Formula & System & Method & Remark & Result \\
\hline
free-standing pristine h-BN monolayer with one Mg adatom & where it lands & r²SCAN+rVV10 & this method missed its lab check & normal distance to the central plane of the 2D layer 3.59 Å \\
isolated Mo atom on a suspended pristine GaS monolayer & at its deepest site & r²SCAN+rVV10 & - & normal distance to the central plane of the 2D layer 0.00 Å; atoms-in-molecules (AIM) charge on Mo 0.15 e; m$_{Hirshfeld}$(Mo) 1.25 μ_B; total spin moment M$_{tot}$ 2 μ_B; nearest-neighbor Mo–Ga distance 2.52 Å; nearest-neighbor Mo–S distance 2.73 Å \\
single Zn atom on freestanding pristine monolayer 1H-WS$_2$ & at the transition state for passing through & r²SCAN+rVV10 & - & normal distance to the central plane of the 2D layer 0.43 Å; atoms-in-molecules (AIM) charge on Zn 0.57 e; m$_{Hirshfeld}$(Zn) 0.00 μ_B; total spin moment M$_{tot}$ 0 μ_B; nearest-neighbor Zn–S distance 2.17 Å; nearest-neighbor Zn–W distance 2.42 Å \\
free-standing pristine h-BN monolayer with one Mn adatom & where it lands & r²SCAN+rVV10 & this method missed its lab check & normal distance to the central plane of the 2D layer 3.44 Å \\